First-principles data

Compound, Space group, Method, Calculated density [g cm⁻³], Average nearest-neighbor distance ⟨d_NN⟩ [Å], Lattice parameter a [Å], Lattice constant c [Å], Average Cr-site bond length (6 nearest neighbors) [Å]
CdCrSSe, R3m, GGA-PBEsol, 6.130, 2.563, 3.650, 19.40, 2.508